Within r2SCAN+rVV10, the reaction GeH4(g) + Cl* → H* + GeH3Cl(g) (exchange with a surface group; the two bonds swap partners) at a surface Ge atom on Ge(110):Cl (1.36 nm² cell) (remark: includes the strain of a crowded layer) is found to have a r(H-Ge), bond formed, in the product geometry of 1.52 angstrom.